First-principles data

DFT (r2SCAN) run on C40 VSi2 in P6422 finished: ε″ (interband, 3 eV) = 14, ε″ (interband, 5 eV) = 27
DFT (r2SCAN) run on Sc2AuS in Cmcm finished: ε″ (interband, 0.5 eV) = 78, ε″ (interband, 0.75 eV) = 35, ε″ (interband, 1 eV) = 20, ε″ (interband, 1.25 eV) = 16, ε″ (interband, 1.5 eV) = 13, ε″ (interband, 2 eV) = 11
DFT (r2SCAN) run on Sc4Cu3Au2 in C2/m finished: ε″ (interband, 3 eV) = 9.9, ε″ (interband, 5 eV) = 8.0
DFT (r2SCAN) run on Ga8Al in I4/mmm finished: ε″ (interband, 0.5 eV) = 154, ε″ (interband, 0.75 eV) = 47, ε″ (interband, 1 eV) = 24, ε″ (interband, 1.25 eV) = 16, ε″ (interband, 1.5 eV) = 14, ε″ (interband, 2 eV) = 17
DFT (r2SCAN) run on La2Ni3InGe4 in P-4m2 finished: ε″ (interband, 3 eV) = 14, ε″ (interband, 5 eV) = 11
DFT (r2SCAN) run on Sr2Zn5Ga in Cmcm finished: ε″ (interband, 0.5 eV) = 105, ε″ (interband, 0.75 eV) = 62, ε″ (interband, 1 eV) = 47, ε″ (interband, 1.25 eV) = 28, ε″ (interband, 1.5 eV) = 19, ε″ (interband, 2 eV) = 17
DFT (r2SCAN) run on FeCo5 in Cmmm finished: ε″ (interband, 0.5 eV) = 47, ε″ (interband, 0.75 eV) = 26, ε″ (interband, 1 eV) = 16, ε″ (interband, 1.25 eV) = 11, ε″ (interband, 1.5 eV) = 8.1, ε″ (interband, 2 eV) = 13
DFT (r2SCAN) run on LaAg2Au2 in I4/mmm finished: ε″ (interband, 0.5 eV) = 92, ε″ (interband, 0.75 eV) = 54, ε″ (interband, 1 eV) = 34, ε″ (interband, 1.25 eV) = 17, ε″ (interband, 1.5 eV) = 11, ε″ (interband, 2 eV) = 13
DFT (r2SCAN) run on BaMg9Al3 in C2/m finished: ε″ (interband, 3 eV) = 7.0, ε″ (interband, 5 eV) = 1.7
DFT (r2SCAN) run on Hf3Pt12Sn in P4/mmm finished: ε″ (interband, 0.5 eV) = 12, ε″ (interband, 0.75 eV) = 14, ε″ (interband, 1 eV) = 17, ε″ (interband, 1.25 eV) = 25, ε″ (interband, 1.5 eV) = 32, ε″ (interband, 2 eV) = 38
DFT (r2SCAN) run on La3Ag2Zn7 in R-3m finished: ε″ (interband, 3 eV) = 8.3, ε″ (interband, 5 eV) = 8.4
DFT (r2SCAN) run on Mo10Si5P in I422 finished: ε″ (interband, 0.5 eV) = 93, ε″ (interband, 0.75 eV) = 80, ε″ (interband, 1 eV) = 61, ε″ (interband, 1.25 eV) = 47, ε″ (interband, 1.5 eV) = 32, ε″ (interband, 2 eV) = 22